| formula | space group | functional | remark | highest optical phonon frequency at Γ [cm^-1] |
|---|---|---|---|---|
| C10H2Cl2O2S2 | No. 14 | PET-OMat-S+D3(BJ) (machine-learned potential) | without LO-TO splitting | 3187 |
| PbPtSr | No. 198 | PET-OMat-S (machine-learned potential) | without LO-TO splitting | 126 |
| CdMg5SSe5 | No. 156 | PBEsol | without LO-TO splitting | 362 |
| CoMn2Ni2Pt | No. 99 | LDA | without LO-TO splitting | 282 |